Calculated properties

C2 Ge1 Sn3 in P3m1, No. 156
functional: rev-vdW-DF2
formation energy: 0.7 eV/atom

O6 Sn2 Ti1 Zr1 in I4mm, No. 107
functional: PBEsol
formation energy: -2.4 eV/atom

Hf1 S1 Se1, atomically thin sheet
functional: r2SCAN
formation energy: -1.7 eV/atom

HfTi4Nb2N7 in R3m
functional: optB88-vdW
remark: doubtful: it includes the strain energy of another functional's geometry
formation energy: -1.8 eV/atom

BaAg4PSb in R3m
functional: r2SCAN
remark: doubtful: it includes the strain energy of another functional's geometry
formation energy: -0.3 eV/atom

La1 O3 Sc1 in P3m1, No. 156
functional: PBEsol
formation energy: -3.4 eV/atom

Cs2 Ge1 I6 Sn1 in P4/mmm, No. 123
functional: PET-MAD-S 1.6 (machine-learned potential)
formation energy: -1.1 eV/atom

N2 Ta1 W1 in Imm2, No. 44
functional: r2SCAN
formation energy: -0.8 eV/atom

GaAlNAs in Cm, Cm order with 50% unlike pairs
functional: TPSS
remark: doubtful: it includes the strain energy of another functional's geometry
formation energy: -0.5 eV/atom

F3 Fe1 Na1 in Cmcm, No. 63, ferromagnetic order
functional: PBEsol
formation energy: -2.3 eV/atom

ScLuTa2O8 in P2
functional: MACE-MPA-0 (machine-learned potential)
formation energy: -3.4 eV/atom

Ag3 Bi2 P1 Se6 in P$\bar{3}$m1, No. 164
functional: PBE
formation energy: -0.1 eV/atom